Cs₂NaGdCl₆ double perovskite; r2SCAN+rVV10; magnetization M: 0.70 μ_B/atom